Simulation summary

Crystal & Space group & System & Method & Remark & Highest optical phonon frequency at Γ [cm^-1] \\
\hline
PtCu2 & P-3m1, trigonal & biaxially strained by +1.5% in the (0001) plane & PBE & without LO-TO splitting & 234 \\